According to r²SCAN, AuAg4In [P3m1] has an electronic DOS in a window of about ±0.2 eV centered on the Fermi energy of 0.260 states/eV per atom.

At the PBEsol level, the InNiO3(001) surface [Pnma, no. 62] (10.2 Å thick film) shows an electronic DOS in a window of about ±0.2 eV centered on the Fermi energy of 0.313 states/eV per atom, a spin polarization P close to the Fermi level of -16.42 % and a largest local spin magnetic moment μ_spin of 0.631 μB.

At the r2SCAN+SOC level, the Cl6RbW(11-20) surface [R-3m, no. 166] (14.2 Å thick film) shows an electronic DOS in a window of about ±0.2 eV centered on the Fermi energy of 1.126 states/eV per atom.

According to PBEsol, the OZnZr3(110) surface [Cmcm, no. 63] (12.9 Å thick film) has an electronic DOS in a window of about ±0.2 eV centered on the Fermi energy of 0.827 states/eV per atom.

At the optB88-vdW level, the CoIr3(11-20) surface [P-6m2, no. 187] (5.4 Å thick film) shows an electronic DOS in a window of about ±0.2 eV centered on the Fermi energy of 1.538 states/eV per atom, a spin polarization P close to the Fermi level of -11.85 % and a largest local spin magnetic moment μ_spin of 1.770 μB.

According to MVS, a slab cut parallel to the (11-20) plane of OZr3 (t ≈ 11 Å, outermost Zr atoms replaced with Sn) has an electronic DOS in a window of about ±0.2 eV centered on the Fermi energy of 0.511 states/eV per atom.

At the r2SCAN-L level, the AsCaNi2Si(100) surface [I4mm, no. 107] (4.0 Å thick film) shows an electronic DOS in a window of about ±0.2 eV centered on the Fermi energy of 0.713 states/eV per atom.

According to LDA (VWN), the IrRh(110) surface [Pmmn, no. 59] (11.0 Å thick film) has an electronic DOS in a window of about ±0.2 eV centered on the Fermi energy of 1.283 states/eV per atom.

At the LDA level, the NiSSe(001) surface [P213, no. 198] (11.3 Å thick film) shows an electronic DOS in a window of about ±0.2 eV centered on the Fermi energy of 0.683 states/eV per atom.

According to HSE06, the CoFePt(110) surface [I4mm, no. 107] (5.7 Å thick film) (remark: doubtful: the cells may be in different spin or electronic states, so their differences needn't come from the stated change) has an electronic DOS in a window of about ±0.2 eV centered on the Fermi energy of 0.270 states/eV per atom, a spin polarization P close to the Fermi level of -17.52 % and a largest local spin magnetic moment μ_spin of 3.522 μB.

At the LDA level, an atomically thin sheet of AsNbSe5 [P21/m, no. 11] (1 monolayer) shows an electronic DOS in a window of about ±0.2 eV centered on the Fermi energy of 0.384 states/eV per atom.

According to r²SCAN, the CoNb8(100) surface [I4/mmm, no. 139] (19.2 Å thick film) has an electronic DOS in a window of about ±0.2 eV centered on the Fermi energy of 1.025 states/eV per atom.

At the r²SCAN level, the (101) surface of Zr5Mo [P4/mmm] (6.4 Å film) shows an electronic DOS in a window of about ±0.2 eV centered on the Fermi energy of 1.192 states/eV per atom.

According to PBEsol, a slab cut parallel to the (100) plane of Al6Co2Ni3Pt (t_film ≈ 12 Å, surface ∥ parent {102}_tet, Ru replacing the outermost Co) has an electronic DOS in a window of about ±0.2 eV centered on the Fermi energy of 0.547 states/eV per atom, a spin polarization P close to the Fermi level of 2.42 % and a largest local spin magnetic moment μ_spin of 0.487 μB.

According to PBEsol, a slab cut parallel to the (110) plane of Cu2RuY8 (thickness t ≈ 10 Å (ordered-cell indices), Lu substitution at the outermost Y sites) has an electronic DOS in a window of about ±0.2 eV centered on the Fermi energy of 1.172 states/eV per atom, a spin polarization P close to the Fermi level of -0.56 % and a largest local spin magnetic moment μ_spin of 0.054 μB.

At the PBEsol level, the Al3IrRu2Sc3(10-10) surface [P-62m, no. 189] (17.6 Å thick film) shows an electronic DOS in a window of about ±0.2 eV centered on the Fermi energy of 0.567 states/eV per atom.

At the r2SCAN+SOC level, the IrPZr(100) surface [Pnma, no. 62] (16.2 Å thick film) shows an electronic DOS in a window of about ±0.2 eV centered on the Fermi energy of 0.283 states/eV per atom.

According to PBEsol, the Mn2Pt5Zn(100) surface [Pbam, no. 55] (13.6 Å thick film) has an electronic DOS in a window of about ±0.2 eV centered on the Fermi energy of 0.670 states/eV per atom, a spin polarization P close to the Fermi level of 24.95 % and a largest local spin magnetic moment μ_spin of 4.040 μB.

According to r2SCAN+D3(BJ)-ATM, an atomically thin sheet of PtTe6V2 [C2/m, no. 12] (1 monolayer) has an electronic DOS in a window of about ±0.2 eV centered on the Fermi energy of 0.451 states/eV per atom, a spin polarization P close to the Fermi level of 49.20 % and a largest local spin magnetic moment μ_spin of 1.731 μB.

According to HSE06, Cu2Nb [P6/mmm, no. 191] has an electronic DOS in a window of about ±0.2 eV centered on the Fermi energy of 0.216 states/eV per atom and an avg. Fermi velocity v_F of 6.560 10⁵ m/s.

At the r²SCAN level, a (110) film of Ti6C5 (about 9 Å thick, with Zr for the outermost Ti) shows an electronic DOS in a window of about ±0.2 eV centered on the Fermi energy of 0.427 states/eV per atom.

According to WC, the (010) face of AlSb (aluminum antimonide) [Cm, no. 8] (4.8 Å thick film) (remark: doubtful) has an electronic DOS in a window of about ±0.2 eV centered on the Fermi energy of 0.340 states/eV per atom.

At the rev-vdW-DF2 level, the AgGe2Hf(100) surface [P4/nmm, no. 129] (9.6 Å thick film) shows an electronic DOS in a window of about ±0.2 eV centered on the Fermi energy of 0.598 states/eV per atom.

At the LDA level, the (010) surface of RuRhTe4 [P21/c] (12.8 Å film) shows an electronic DOS in a window of about ±0.2 eV centered on the Fermi energy of 0.477 states/eV per atom.

According to PBEsol, the IrNi5(010) surface [Cm, no. 8] (5.1 Å thick film) has an electronic DOS in a window of about ±0.2 eV centered on the Fermi energy of 1.891 states/eV per atom, a spin polarization P close to the Fermi level of -58.24 % and a largest local spin magnetic moment μ_spin of 0.915 μB.

At the PBEsol level, the CaIn2Pd(001) surface [Cmcm, no. 63] (15.5 Å thick film) shows an electronic DOS in a window of about ±0.2 eV centered on the Fermi energy of 0.542 states/eV per atom.

At the r²SCAN level, the (100) surface of Rh3In [Pmmn] (9.0 Å film) shows an electronic DOS in a window of about ±0.2 eV centered on the Fermi energy of 1.211 states/eV per atom.

At the HSE12s level, the Sc5SiTe4(100) surface [I4/m, no. 87] (9.1 Å thick film) shows an electronic DOS in a window of about ±0.2 eV centered on the Fermi energy of 0.477 states/eV per atom.

At the r²SCAN level, C2SSbZr4 [P-6m2, no. 187] shows an electronic DOS in a window of about ±0.2 eV centered on the Fermi energy of 0.351 states/eV per atom.

According to PBEsol, CaSeTeY [R3m, no. 160] has an electronic DOS in a window of about ±0.2 eV centered on the Fermi energy of 0.389 states/eV per atom and an avg. Fermi velocity v_F of 5.850 10⁵ m/s.

At the r²SCAN level, GaMg2 [P63/mmc, no. 194] shows an electronic DOS in a window of about ±0.2 eV centered on the Fermi energy of 0.352 states/eV per atom.

At the r2SCAN+rVV10 level, an atomically thin sheet of Cr2PdTe6 [P-31m, no. 162] (1 monolayer) shows an electronic DOS in a window of about ±0.2 eV centered on the Fermi energy of 0.290 states/eV per atom, a spin polarization P close to the Fermi level of 29.00 % and a largest local spin magnetic moment μ_spin of 3.059 μB.